DFT results

| compound | symmetry | case | functional | atomic volume [Å3/atom] |
|---|---|---|---|---|
| MgCd$_2$ZnSO$_3$ | Pm, no. 6 | uniaxially strained by -0.8% along [010] | HSE06 | 15.8 |
| Ti$_2$SiO | R3m, no. 160 | - | N12 | 11.9 |